{"compound": "Fe12CoMg5O24", "space_group": "No. 44", "method": "r²SCAN+U", "mass density [g/cm³]": 4.50, "energy above the lowest-energy combination of other phases [meV per atom]": 38}